DFT results

## SiP, two-dimensional structure
HSE06 results
electron affinity: 3.60 eV

## (010)-oriented SnSi2Ge3 surface [Cm], d_slab = 4.0 Å, hydrogen termination
HSE06 results
electron affinity: 2.63 eV

## (10-10)-oriented Tl4V2O7 surface [P-3m1], 10.5 Å thick film
PBE results
electron affinity: 3.00 eV

## (11-20)-oriented SbAs surface [R3m], 8.1 Å thick film
AM05 results
electron affinity: 4.38 eV